Calculations on a Mo substitutional on Hf in monoclinic hafnium(IV) oxide (P2_1/c) (charge +1, spin 1/2, about C1 symmetry, nucleus: O with 1 Mo at 2.05 Å and 3 Hf at 2.18 to 2.29 Å, 2.05 Å from the atom with the most spin) with HSE06 yield a ¹⁷O A-tensor eigenvalue of smallest magnitude of 2.89 MHz, a ¹⁷O HFC principal value A_ii (second largest in magnitude) of 6.27 MHz, an oxygen-17 hyperfine interaction tensor eigenvalue farthest from zero of -6.72 MHz and a core spin-polarisation contribution to A_iso(¹⁷O) of 0.54 MHz.
Calculations on a Zr self-interstitial in monoclinic zirconium(IV) oxide (charge -1, spin 1/2, about C1 symmetry, nucleus: O with 5 Zr at 2.12 to 2.34 Å, 4.71 Å from the atom with the most spin) with HSE06 yield a ¹⁷O A-tensor eigenvalue of smallest magnitude of -12.9 MHz, a ¹⁷O HFC principal value A_ii (second largest in magnitude) of -13.4 MHz, an oxygen-17 hyperfine interaction tensor eigenvalue farthest from zero of -17.1 MHz and a core spin-polarisation contribution to A_iso(¹⁷O) of 0.46 MHz.
Calculations on Cu on Hf's site in HfZrO4 (Pc) (polar orthorhombic phase, Hf and Zr in alternate (001) planes, charge +1, spin 2, about C1 symmetry, nucleus: O with 1 Cu at 2.04 Å, 1 Zr at 2.38 Å and 1 Hf at 2.39 Å, 2.04 Å from the atom with the most spin, mean of 2 alike) with HSE06 (remark: this charge is never the stable one; a lower, rearranged state exists) yield a ¹⁷O A-tensor eigenvalue of smallest magnitude of 0.67 MHz, a ¹⁷O HFC principal value A_ii (second largest in magnitude) of 13.8 MHz, an oxygen-17 hyperfine interaction tensor eigenvalue farthest from zero of -82.9 MHz and a core spin-polarisation contribution to A_iso(¹⁷O) of 31.9 MHz.
Calculations on a vacancy of O next to a vacancy of O in MgO (Fm-3m) (charge +1, spin 1/2, about D2h symmetry, nucleus: O with 6 Mg at 2.05 to 2.12 Å, 2.09 Å from the atom with the most spin, mean of 4 alike) with HSE06 yield a ¹⁷O A-tensor eigenvalue of smallest magnitude of -4.50 MHz, a ¹⁷O HFC principal value A_ii (second largest in magnitude) of -4.53 MHz, an oxygen-17 hyperfine interaction tensor eigenvalue farthest from zero of -9.51 MHz and a core spin-polarisation contribution to A_iso(¹⁷O) of 1.21 MHz.
Calculations on antisite O on the N sublattice in disilicon dinitride oxide (Si2N2O) (Cmc2_1) (charge 0, spin 1/2, about C1 symmetry, nucleus: O with 2 Si at 1.62 Å, 3.48 Å from the atom with the most spin) with HSE06 (remark: this charge is never the stable one) yield a ¹⁷O A-tensor eigenvalue of smallest magnitude of -5.78 MHz, a ¹⁷O HFC principal value A_ii (second largest in magnitude) of -5.82 MHz, an oxygen-17 hyperfine interaction tensor eigenvalue farthest from zero of -10.2 MHz and a core spin-polarisation contribution to A_iso(¹⁷O) of 0.84 MHz.
Calculations on a missing Ti atom in rutile (titanium(IV) oxide) (charge -1, spin 1/2, about C1 symmetry, nucleus: O with 3 Ti at 1.95 to 1.97 Å, 3.45 Å from the atom with the most spin) with HSE06 (remark: this charge is never the stable one; the state is in doubt) yield a ¹⁷O A-tensor eigenvalue of smallest magnitude of -2.41 MHz, a ¹⁷O HFC principal value A_ii (second largest in magnitude) of -2.47 MHz, an oxygen-17 hyperfine interaction tensor eigenvalue farthest from zero of -11.8 MHz and a core spin-polarisation contribution to A_iso(¹⁷O) of 2.42 MHz.
With HSE06, we obtain for interstitial F neighboring a Si substitutional on Ga in indium gallium zinc oxide (InGaZnO4) (P2/m) (Ga and Zn ordered in rows, charge +1, spin 1/2, about C1 symmetry, nucleus: O with 1 Ga at 1.82 Å and 1 Zn at 2.00 Å, with the most spin) (remark: a lower, rearranged state exists) a ¹⁷O A-tensor eigenvalue of smallest magnitude of 56.1 MHz, a ¹⁷O HFC principal value A_ii (second largest in magnitude) of 57.3 MHz, an oxygen-17 hyperfine interaction tensor eigenvalue farthest from zero of -244 MHz and a core spin-polarisation contribution to A_iso(¹⁷O) of 86.7 MHz.
With HSE06, we obtain for a missing Hf atom in hafnon (hafnium(IV) silicate) (charge +1, spin 1/2, about C1 symmetry, nucleus: O with 1 Si at 1.63 Å and 2 Hf at 2.12 to 2.33 Å, 2.68 Å from the atom with the most spin) (remark: the state is in doubt) a ¹⁷O A-tensor eigenvalue of smallest magnitude of -1.66 MHz, a ¹⁷O HFC principal value A_ii (second largest in magnitude) of -1.81 MHz, an oxygen-17 hyperfine interaction tensor eigenvalue farthest from zero of -24.4 MHz and a core spin-polarisation contribution to A_iso(¹⁷O) of 6.04 MHz.